First-principles data

tetragonal LaPt2Si2 (P4/nmm, tetragonal), no spin by r2SCAN → energy of formation -1.19 eV per atom
RbNiCl3 (P63/mmc) by r2SCAN+U+rVV10 → energy of formation -1.57 eV per atom
tetragonal SrPd3P (P4/nmm, tetragonal) by r2SCAN → energy of formation -0.85 eV per atom
monoclinic ReO2 (P21/c, monoclinic), no spin by r2SCAN → energy of formation -1.55 eV per atom [observed: ReO2 (orthorhombic, Pbcn): formation enthalpy = -449 kJ/mol (298 K)]
BaMg2Sb2 (P-3m1) by HSE06 → energy of formation -0.93 eV per atom
rhombohedral Bi2TeI (R-3m, rhombohedral) by r2SCAN+D4 → energy of formation -0.30 eV per atom
orthorhombic K2NaInP2 (Ibam, orthorhombic) by HSEsol → energy of formation -0.50 eV per atom
monoclinic La2IBr2 (C2/m, monoclinic) by r2SCAN+rVV10 → energy of formation -1.70 eV per atom
hexagonal NiPtSi (P-62m, hexagonal), no spin by r2SCAN → energy of formation -0.56 eV per atom
orthorhombic MoGa2 (Cmcm, orthorhombic) by r2SCAN → energy of formation -0.18 eV per atom
cubic Cs2MnF6 (Fm-3m, cubic) by r2SCAN+U → energy of formation -2.95 eV per atom
orthorhombic Cs2AgAuO2 (Imm2, orthorhombic) by r2SCAN → energy of formation -0.91 eV per atom
orthorhombic LiCrO4 (Cmcm, orthorhombic) by r2SCAN → energy of formation -1.58 eV per atom
tetragonal Mo5PtB2 (I4/mcm, tetragonal) by PBE → energy of formation -0.25 eV per atom
tetragonal Ir2CoGe (I4/mcm, tetragonal) by r2SCAN → energy of formation -0.07 eV per atom
tetragonal RbAgCdTe2 (I-4m2, tetragonal) by r2SCAN → energy of formation -0.70 eV per atom
trigonal Al2Se3 (P31, trigonal) by HSEsol → energy of formation -0.98 eV per atom [observed: Al2Se3 (phase not stated): formation enthalpy = -129 kcal/mol (298 K)]
Ag2V3PoS6 (P-62m) by r2SCAN → energy of formation -0.83 eV per atom
monoclinic La2CuZrO6 (P21/c, monoclinic) by r2SCAN+rVV10 → energy of formation -3.20 eV per atom
tetragonal AgPN2 (I-4m2, tetragonal) by r2SCAN+rVV10 → energy of formation -0.10 eV per atom
trigonal IrTeBr (P3m1, trigonal), no spin by PBE → energy of formation -0.23 eV per atom
cubic Ir7Si (Fm-3m, cubic) by r2SCAN → energy of formation -0.10 eV per atom
LiSr2RuO6 (I4/m) by PBE → energy of formation -1.89 eV per atom
cubic Nb4Ir4Be3Ga4 (P-43m, cubic) by r2SCAN → energy of formation -0.38 eV per atom